Computed values

Compound & Space group & System & experiment & Functional & E_f [eV per atom] \\
\hline
VPtBe & P63/mmc & no spin & - & DFT-r2SCAN & -0.59 \\
TiFe2 & No. 139 & - & TiFe2 (P63/mmc): formation enthalpy -87.446 kJ/mol, or -0.30211 eV/atom (298 K) & DFT-r2SCAN & -0.12 \\